{"compound": "a-In–Ga–Zn–O with cation ratio In:Ga:Zn = 1:2:1", "system": "O atom (bonded to 1 In, 1 Ga and 1 Zn; 2.03 Å from the defect) at interstitial H (charge -1; as a hydroxyl; nearest metals Zn at 2.2 Å, Ga at 2.2 Å, In at 2.7 Å, Zn at 2.8 Å and Ga at 3.1 Å)", "method": "HSE06 on r²SCAN geometries", "remark": "such values missed their lab check; a learned potential made the glass; metals trap two of the electrons, and in HSE06 such forms are almost never as stable as charge +1", "quadrupole coupling C_Q of ¹⁷O [MHz]": 4.52}
{"compound": "a-Ga-Zn-O (cation ratio Ga:Zn = 1:2)", "system": "O atom (bonded to 2 Ga and 1 Zn; 2.81 Å from the defect) at interstitial H (charge +1; as a hydroxyl; nearest metals Ga at 2.4 Å, Zn at 2.4 Å, Zn at 2.5 Å, Zn at 2.9 Å and Zn at 3.0 Å)", "method": "LAK on r²SCAN geometries", "remark": "such values missed their lab check; a learned potential made the glass; includes a lasting rearrangement of the glass", "quadrupole coupling C_Q of ¹⁷O [MHz]": 3.58}